First-principles data

We ran r2SCAN on intermetallic La₂Pd₂In (space group Cmmm, no. 65) and found that its ε_1 at 633 nm is -1.1 and its ε_2 at 633 nm is 14.

When Ba2Ag5Zn4 (space group C2/m) is calculated with r2SCAN, the ε_1 at 633 nm is -10 and the ε_2 at 633 nm is 14.

When strontium iridium carbide (Sr₄Ir₃C₅) (space group C2/m, no. 12) is calculated with r2SCAN, the ε_1 at 633 nm is 4.3 and the ε_2 at 633 nm is 6.8.

When Chevrel phase Mo₆TbSe₈ is calculated with r2SCAN, the ε_1 at 633 nm is 20 and the ε_2 at 633 nm is 11.

When LaAgAl4Ge2 (space group R-3m) is calculated with r2SCAN, the ε_1 at 633 nm is 13 and the ε_2 at 633 nm is 23.

When calcium nickel copper germanide (Ca₂NiCu₃Ge₄) (space group P4̄m2, no. 115) is calculated with r2SCAN, the ε_1 at 633 nm is -10 and the ε_2 at 633 nm is 9.2.

We ran r2SCAN on La3NiIn5 (space group P-62m) and found that its ε_1 at 633 nm is 0.97 and its ε_2 at 633 nm is 26.

When strontium calcium palladium antimonide (Sr₂CaPd₄Sb₃) (space group P4̄m2, no. 115) is calculated with r2SCAN, the ε_1 at 633 nm is 0.19 and the ε_2 at 633 nm is 11.